First-principles data

- K7PuB48 (No. 221), wavelength: 555, thickness: 200: r2SCAN, for the best-conducting or the mean polarisation energy of the lowest plasmon for the best-conducting or the mean polarisation 1.91 eV
- U2V2C3 (No. 12), (31-1)-oriented surface: r²SCAN surface energy 1.75 J/m2